DLPNO-CCSD(T)/CBS//B3LYP-D4 plus ωB97M-V/SMD solvation run on aqueous-phase scission of the gallium–phosphorus bond in Ga(OH)2(H2O)-PH2 (a molecular model for GaP) by HF, 1 M etchant, 2 more waters treated explicitly, bond from the metal to the incoming group forms first (remark: this method missed its lab check; in ωB97M-V/SMD it lies below a neighboring minimum, so is no barrier from that side; includes the metal's uptake of water; the metal may hold too few waters) finished: ΔG‡ for Ga-P bond cleavage via TS3 measured from the separated reactants at 25 °C = -6.5 kJ/mol
r²SCAN-D4/SMD//B3LYP-D4 run on the aqueous cleavage of the Si-N bond of Si(SiH3)(NH2)2-NHSiH3 (a cluster model of silicon-rich nitride) by water, 3 further explicit waters, in pure water, associative path (remark: this method missed its lab check; in ωB97M-V/SMD it lies below a neighboring minimum, so is no barrier from that side) finished: G_rel of the 3rd TS (H transfer, T = 25 °C, zero at separated reactants) = 11.4 kJ/mol
ωB97M-V/C-PCM//B3LYP-D4 run on aqueous cleavage of the Si-O bond of Si(OH)-O at a corner of the prism Si6O9, on the edge between its two triangles, whose other corners bear H (a cluster model of SiO2) by HF2⁻, 3 added explicit waters, c(etchant) = 1 mol/L, along the associative path (remark: this method missed its lab check; in ωB97M-V/SMD it lies below a neighboring minimum, so is no barrier from that side) finished: Gibbs free energy of TS3 (Si-O bond cleavage and H transfer) relative to the separated reactants at 25 °C = 46.2 kJ/mol
r²SCAN-D4/SMD//B3LYP-D4 run on aqueous-phase scission of the silicon–oxygen bond in SiF3-OSiH3 (a molecular model for SiO2) by HF, 3 added explicit waters, c(etchant) = 1 mol/L, along the associative path (remark: this method missed its lab check; in ωB97M-V/SMD it lies below a neighboring minimum, so is no barrier from that side) finished: G_rel of the 3rd TS (H transfer, T = 25 °C, zero at separated reactants) = 0.2 kJ/mol
r²SCAN-D4/SMD//B3LYP-D4 run on aqueous cleavage of the In-O bond of In(OH)2(H2O)-OIn(OH)2(H2O) (a cluster model of In2O3) by oxalic acid, 1 M etchant, 3 more waters treated explicitly, bond from the metal to the incoming group forms first (remark: this method missed its lab check; no saddle was found, so a constrained structure stands in for it; includes the metal's uptake of water; the metal may hold too few waters; forms with a further bridge, which can be much lower, were left out) finished: ΔG‡ for In-O bond cleavage via TS3 measured from the separated reactants at 25 °C = -96.1 kJ/mol
ωB97M-V/SMD//B3LYP-D4 run on aqueous cleavage of the In-O bond of In(OH)2(H2O)-OSn(OH)3 (a cluster model of an oxide of In, Ga, Zn or Sn, such as IGZO or ITO) by HF2⁻, 1 M etchant, 3 more waters treated explicitly, bond from the metal to the incoming group forms first (remark: this method missed its lab check; in ωB97M-V/SMD it lies below a neighboring minimum, so is no barrier from that side; includes the metal's uptake of water; the metal may hold too few waters; forms with a further bridge, which can be much lower, were left out) finished: ΔG‡ for In-O bond cleavage via TS3 measured from the separated reactants at 25 °C = -78.0 kJ/mol
r²SCAN-D4/SMD//B3LYP-D4 run on the aqueous cleavage of the Si-Si bond of SiH2(OH)-Si(SiH3)3 (a cluster model of silicon) by HF, 3 further explicit waters, etchant at 1 mol/L, associative path (remark: this method missed its lab check; in ωB97M-V/SMD it lies below a neighboring minimum, so is no barrier from that side) finished: G_rel of the 3rd TS (H transfer, T = 25 °C, zero at separated reactants) = 30.3 kJ/mol
ωB97M-V/C-PCM//B3LYP-D4 run on aqueous cleavage of the Si-O bond of SiF2-O in the ring SiF2O(SiH2O)3 (a cluster model of SiO2) by HF2⁻, 3 added explicit waters, c(etchant) = 1 mol/L, along the associative path (remark: this method missed its lab check; in ωB97M-V/SMD it lies below a neighboring minimum, so is no barrier from that side) finished: G_rel of the 3rd TS (H transfer, T = 25 °C, zero at separated reactants) = -9.5 kJ/mol
PBE0-D3(BJ)/SMD//B3LYP-D4 run on aqueous reaction Si(NHSiH3)2F-NHSiH3 + HF + H3O⁺ (Si–N cleavage, silicon nitride cluster model), associative reaction path, 1 M etchant as a preformed complex, 3 added explicit waters (remark: this method missed its lab check) finished: free energy of the Si–O bond-forming transition state TS3 relative to the isolated reactants at 25 °C = -3.6 kJ/mol, ΔG for forming the fourth intermediate, an adduct, from the isolated reactants at 25 °C = -40.7 kJ/mol, relative free energy ΔG of the adduct IM5 at 25 °C (separated reactants taken as zero) = -27.5 kJ/mol, ΔG(TS5) vs. separated reactants (2 H transfers, 25 °C) = -22.3 kJ/mol, ΔG(isolated reactants → adduct IM6) at 25 °C = -66.6 kJ/mol, Gibbs free energy of TS6 (Si-N bond cleavage) relative to the separated reactants at 25 °C = -27.9 kJ/mol
ωB97M-V/SMD//B3LYP-D4 run on neutral hydrolysis of the Si-N bond in the silicon oxynitride cluster model Si(OSiH3)2(NH2)-NHSiH3 in water, associative mechanism, in pure water, 3 extra water molecules treated explicitly (remark: this method missed its lab check; in ωB97M-V/SMD it lies below a neighboring minimum, so is no barrier from that side) finished: ΔG‡ for Si-N bond cleavage via TS3 measured from the separated reactants at 25 °C = 17.8 kJ/mol
ωB97M-V/C-PCM//B3LYP-D4 run on the aqueous cleavage of the Ga-As bond of GaCl2(H2O)-AsH2 (a cluster model of GaAs) by HF, 3 further explicit waters, etchant at 1 mol/L, a path on which the metal first binds the new group (remark: this method missed its lab check; in ωB97M-V/SMD it lies below a neighboring minimum, so is no barrier from that side; includes the metal's uptake of water; the metal may hold too few waters) finished: ΔG‡ for Ga-As bond cleavage via TS3 measured from the separated reactants at 25 °C = 1.2 kJ/mol
ωB97M-V/C-PCM//B3LYP-D4 run on aqueous cleavage of the Si-Si bond of Si(OSiH3)(SiH3)2-SiH3 (a cluster model of silicon under its native oxide) by water, associative mechanism, in pure water, 3 extra water molecules treated explicitly (remark: this method missed its lab check; in ωB97M-V/SMD it lies below a neighboring minimum, so is no barrier from that side) finished: TS3 Gibbs energy vs. free reactants (3 H transfers, 25 °C) = 113.2 kJ/mol
ωB97M-V/SMD//B3LYP-D4 run on aqueous cleavage of the Si-H bond of Si(AsH2)(SiH3)(OH)-H (a cluster model of silicon with arsenic) by F⁻, 3 added explicit waters, c(etchant) = 1 mol/L, along the associative path (remark: this method missed its lab check; in ωB97M-V/SMD it lies below a neighboring minimum, so is no barrier from that side) finished: G_rel of the 3rd TS (H transfer, T = 25 °C, zero at separated reactants) = 59.8 kJ/mol
LC-ωPBE-D3(BJ)/SMD//B3LYP-D4 run on aqueous SiH(SiH3)2-H + OH⁻ reaction (Si-H cleavage, Si cluster model), 2 added explicit waters, c(etchant) = 1 mol/L, along the associative path (remark: this method missed its lab check; in ωB97M-V/SMD it lies below a neighboring minimum, so is no barrier from that side) finished: G_rel of the 3rd TS (H transfer, T = 25 °C, zero at separated reactants) = 51.6 kJ/mol
PBE0-D3(BJ)/SMD//B3LYP-D4 run on aqueous-phase scission of the gallium–arsenic bond in Ga(OH)2(H2O)-AsH2 (a molecular model for GaAs) by H3PO4, 1 further explicit water, etchant at 1 mol/L, a path on which the metal first binds the new group (remark: this method missed its lab check; in ωB97M-V/SMD it lies below a neighboring minimum, so is no barrier from that side; includes the metal's uptake of water; the metal may hold too few waters) finished: ΔG‡ for Ga-As bond cleavage via TS3 measured from the separated reactants at 25 °C = -13.9 kJ/mol
ωB97M-V/C-PCM//B3LYP-D4 run on the aqueous cleavage of the Sc-N bond of Sc(OH)2(H2O)-NHSc(OH)2(H2O) (a cluster model of ScN) by H3PO4, 3 further explicit waters, etchant at 1 mol/L, a path on which the metal first binds the new group (remark: this method missed its lab check; no saddle was found, so a constrained structure stands in for it; includes the metal's uptake of water; the metal may hold too few waters; forms with a further bridge, which can be much lower, were left out) finished: ΔG‡ for Sc-N bond cleavage via TS3 measured from the separated reactants at 25 °C = -100.7 kJ/mol
ωB97M-V/C-PCM//B3LYP-D4 run on the aqueous cleavage of the Si-Ge bond of Si(GeH3)(OH)2-GeH3 (a cluster model of SiGe) by HF, 3 further explicit waters, etchant at 1 mol/L, associative path (remark: this method missed its lab check; in ωB97M-V/SMD it lies below a neighboring minimum, so is no barrier from that side) finished: G_rel of the 3rd TS (H transfer, T = 25 °C, zero at separated reactants) = 35.8 kJ/mol
LC-ωPBE-D3(BJ)/SMD//B3LYP-D4 run on wet-etch step in which aqueous F⁻ breaks the Si-Ge bond of the SiGe cluster model Si(GeH3)F2-GeH3, 3 added explicit waters, c(etchant) = 1 mol/L, along the associative path (remark: this method missed its lab check; no saddle was found, so a constrained structure stands in for it; in ωB97M-V/SMD it lies below a neighboring minimum, so is no barrier from that side) finished: free energy of the Si–O bond-forming transition state TS3 relative to the isolated reactants at 25 °C = 54.4 kJ/mol
ωB97M-V/SMD//B3LYP-D4 run on the aqueous cleavage of the Si-N bond of Si(OSi(OH)3)(OH)2-NHSiH3 (a cluster model of nitride with silica on it) by OH⁻, 3 further explicit waters, etchant at 1 mol/L, associative path (remark: this method missed its lab check; in ωB97M-V/SMD it lies below a neighboring minimum, so is no barrier from that side) finished: ΔG‡ for Si-N bond cleavage via TS3 measured from the separated reactants at 25 °C = -1.4 kJ/mol
LC-ωPBE-D3(BJ)/SMD//B3LYP-D4 run on hydrolytic cleavage of the silicon–carbon bond of the low-k organosilicate model compound SiF3-CH3 by H3O⁺ in aqueous acid, 3 added explicit waters, c(etchant) = 1 mol/L, along the associative path (remark: this method missed its lab check; in ωB97M-V/SMD it lies below a neighboring minimum, so is no barrier from that side; probably too high, as the hydronium must stay beside the bond) finished: ΔG‡ for Si-O bond cleavage via TS3 measured from the separated reactants at 25 °C = 99.9 kJ/mol
ωB97M-V/C-PCM//B3LYP-D4 run on aqueous-phase scission of the silicon–oxygen bond in SiF3-OSi(OH)2F (a molecular model for SiO2) by H3PO4, 3 added explicit waters, c(etchant) = 1 mol/L, along the associative path (remark: this method missed its lab check; in ωB97M-V/SMD it lies below a neighboring minimum, so is no barrier from that side) finished: G_rel of the 3rd TS (H transfer, T = 25 °C, zero at separated reactants) = 29.4 kJ/mol
ωB97M-V/C-PCM//B3LYP-D4 run on attack of H2O2 on the oxidized niobium nitride surface model NbO(OH)2-NHNbO(OH)2 in water that cleaves Nb–N and leaves O–O intact, 1 M etchant, 3 more waters treated explicitly, bond from the metal to the incoming group forms first (remark: this method missed its lab check; no saddle was found, so a constrained structure stands in for it; in ωB97M-V/SMD it lies below a neighboring minimum, so is no barrier from that side; includes the metal's uptake of water; the metal may hold too few waters; forms with a further bridge, which can be much lower, were left out) finished: ΔG‡ for Nb-N bond cleavage via TS3 measured from the separated reactants at 25 °C = -55.2 kJ/mol
ωB97M-V/SMD//B3LYP-D4 run on SiO2 etching by aqueous HF2⁻ plus NH4⁺ (cluster Si(OH)F2-OSiH3, Si-O bond broken), associative reaction path, 1 M etchant as a preformed complex, 3 added explicit waters (remark: this method missed its lab check; in ωB97M-V/SMD it lies below a neighboring minimum, so is no barrier from that side) finished: TS3 Gibbs energy vs. free reactants (2 H transfers, 25 °C) = 6.4 kJ/mol, Gibbs free energy of the fourth transition state (H transfer) relative to the separated reactants at 25 °C = 3.7 kJ/mol
DLPNO-CCSD(T)/CBS//B3LYP-D4 plus ωB97M-V/SMD solvation run on the aqueous cleavage of the Si-C bond of Si(CH3)2(OH)-CH3 (a cluster model of a low-k organosilicate) by acid hydrolysis with H3O⁺, 3 further explicit waters, etchant at 1 mol/L, dissociative path (remark: this method missed its lab check; no saddle was found, so a constrained structure stands in for it; probably too high, as the hydronium must stay beside the bond) finished: relative Gibbs energy of TS3 at 25 °C (Si-O bond formation and H transfer, separated reactants = 0) = 131.0 kJ/mol